Simulation summary

Q: What does HSE06 on r²SCAN geometries give for a Zn atom (bonded to 4 O; to 5 O without the defect; 3.34 Å from the defect) at interstitial H (charge +1; as a hydroxyl; nearest metals In at 2.6 Å, In at 2.6 Å, In at 3.0 Å, Ga at 3.0 Å and Zn at 3.3 Å) in a-InGaZnO4 (low density, 4.75 g/cc) (remark: such values missed their lab check; a learned potential made the glass)?
A: The QCC C_Q for Zn-67 is -15.0 MHz.